Within PBEsol, tetragonal FeCoPt$_{2}$ in I4/mmm is found to have a formation energy of -0.16 eV per atom.
The (100) surface plane of tetragonal Cu$_{2}$InFeSe$_{4}$ in I$\bar{4}$2m (d$_{slab}$ = 5.6 Å) was studied in HSE06, where its largest spin moment on one atom equals 3.703 μB.